Computed values

With PBE+D3(BJ), we obtain for the sodium lithium silver iodide NaLiAg$_6$I$_8$ in F$\bar{4}$3m, no. 216 (remark: doubtful: it includes the strain energy of another functional's geometry) an energy of mixing from LiAg3I4 and NaAg3I4 in the P-43m structure of 3.896 meV/atom.